## BeZnSi2As4 (space group Pc, monoclinic), (010) facet
the study of adsorption in HSE06+D4 (starting from r2SCAN's structures) results
adsorption energy of H by HSE06+D4: -0.34 eV

## Ag16Cd7TcSi8Te8Se24 (space group Cm, monoclinic)
r2SCAN+rVV10 results
volume: 26 Å³ per atom

## ZrMnFe (space group Imma, orthorhombic), (103) facet
DFT (r2SCAN) results
surface energy: 2.1 J/m²

## HfNbAl2 (space group I4/mmm, tetragonal)
DFT (r2SCAN) results
bulk modulus: 136 GPa

## rock-salt LaO (space group Fm-3m)
SCAN results
volume: 17 Å³ per atom

## NaCu3Pd4O12 (space group Im-3, cubic)
DFT (r2SCAN) results
density: 6.74 g/cm³
energy above competing phases: 26 meV/atom
cohesive energy: 3.82 eV/atom
states at Fermi level: 0.31 per eV per atom

## NiCu4Zn (space group Cmmm)
DFT (r2SCAN) results
net moment: 0.0 μB per atom

## Rb2Cu3O4 (space group C2/m, monoclinic)
r2SCAN+U+rVV10 results
net moment: 0.0 μB per atom

## Ti2CuHg (space group P4mm, tetragonal)
DFT (r2SCAN) results
shear modulus: 46 GPa
Young's modulus: 122 GPa

## Hf2Ti3Sn4N3 (space group R3m, rhombohedral)
DFT (r2SCAN) results
volume: 16 Å³ per atom

## Cr2NbO3 (space group P4/mmm), (001) surface
DFT (r2SCAN) results
surface energy: 1.1 J/m²

## Ra2Sr2Ta3NbO14 (space group Pmm2, orthorhombic)
hybrid DFT (HSE06) results
net moment: 0.0 μB per atom

## Ti5Si3 (space group P63/mcm, hexagonal), (10-12) facet
DFT (PBEsol) results
work function: 4.1 eV
measured: Ti5Si3 (P63/mcm): work function 3.71 eV

## Ag3PTe4 (space group Pmn21)
r2SCAN+rVV10 results
net moment: 0.0 μB per atom

## Ni2Ga3 (space group P-3m1, trigonal), (10-10) facet, non-spin-polarized
DFT (r2SCAN) results
surface energy: 1.6 J/m²

## Al7Sb2Te8 (space group C2, monoclinic), (11-1) facet
r2SCAN+rVV10 results
surface energy: 0.3 J/m²

## NiPdAl3 (space group P3m1, trigonal)
DFT (r2SCAN) results
density: 5.55 g/cm³
energy above competing phases: 21 meV/atom
cohesive energy: 4.61 eV/atom
states at Fermi level: 0.23 per eV per atom

## Sn2(BF4)F3 (space group P213, cubic)
r2SCAN+rVV10 results
density: 3.81 g/cm³
energy above competing phases: 25 meV/atom
cohesive energy: 4.65 eV/atom

## ScIn3Se6 (space group R3, rhombohedral)
DD-RSH-CAM with spin-orbit coupling results
calculated excess of the least direct gap over the band gap by DD-RSH-CAM: 0.09 eV

## Zn30OTe24S5 (space group P1, triclinic)
HSEsol results
volume: 26 Å³ per atom

## AuCrO2 (space group R-3m, rhombohedral), (01-12) facet
DFT (r2SCAN) results
surface energy: 1.1 J/m²

## Na2LuScO4 (space group C2/m, monoclinic), (31-1) facet
r2SCAN+rVV10 results
surface energy: 1.0 J/m²

## Ba2BiInSe5 (space group Pnma, orthorhombic), (210) facet
r2SCAN+rVV10 results
surface energy: 0.4 J/m²

## La2ThTe3 (space group Immm, orthorhombic)
DFT (r2SCAN) results
shear modulus: 22 GPa
Young's modulus: 60 GPa

## TlBa2LaHf4O12 (space group Pm, monoclinic)
DFT (r2SCAN) results
calculated least direct gap: 3.36 eV

## Ni3Ru2Al6 (space group Immm)
DFT (r2SCAN) results
calculated band gap: 0.0 eV

## Ca7MnTaW7O32 (space group P1, triclinic)
r2SCAN+U+rVV10 results
density: 6.43 g/cm³
energy above competing phases: 45 meV/atom

## BaSrSi2N4 (space group Pbca)
r2SCAN+rVV10 results
volume: 14 Å³ per atom

## RbPb2I5 (space group I4/mcm, tetragonal), against: water
G₀W₀@r2SCAN results
calculated band gap by G0W0: 3.31 eV

## InAl3Sb4 (space group Pmn21), (110) surface
r2SCAN+rVV10 results
surface energy: 0.6 J/m²

## Ag2In2SiS6 (space group Cc, monoclinic)
an optimally tuned hybrid (PBE-based) results
tuned share of exact exchange at short range: 27.3 %
spread of the Wannier function that it's tuned on: 2.05 Å²

## LaIr2InN (space group Cmcm, orthorhombic), (112) facet
DFT (r2SCAN) results
work function: 3.8 eV